First-principles data

monoclinic HfO₂, defect pair of C incorporated on the O sublattice and Sc incorporated on the Hf sublattice (CO–ScHf), charge +2, spin 1/2, on the O site with 3 Hf at a mean 2.08 Å, about C1 symmetry, nucleus: Hf with 6 O at 2.03 to 2.29 Å and 1 C at 2.44 Å, 2.44 Å from the atom with the most spin; HSE06 hybrid DFT (remark: the isotropic part lacks core polarization); ¹⁷⁷Hf Fermi contact hyperfine interaction: 63.4 MHz; ¹⁷⁷Hf anisotropic hyperfine parameter b (A∥ = a + 2b): 6.51 MHz